{"formula": "Zn₃Zr₃N", "sg": "Fd-3m", "case": "Au substitutional on Zn (Au(Zn)) (12-fold site), site fraction 1/12", "xc": "DFT (PBEsol)", "average DOS within approximately ±0.4 eV of the Fermi level [states/eV per atom]": 0.653}
{"formula": "CuAgCa₄N₂", "sg": "Amm2", "case": "(110) face, thickness t = 5.7 Å", "xc": "MACE-MPA-0 (machine-learned potential)", "surface formation energy [J m⁻²]": 0.8}
{"formula": "Ru₂Ti₃", "sg": "P4/mmm", "xc": "MACE-MPA-0 (machine-learned potential)", "formation energy per atom [eV per atom]": -0.6}
{"formula": "La₄Ca₃", "case": "(101) slab, ≈11-Å-thick layer, film plane {771} in the underlying cubic frame, outermost Ca exchanged for Sr", "xc": "hybrid DFT (HSE06)", "remark": "doubtful: this k-mesh is coarse for a metal", "vacuum work function [eV]": 2.8}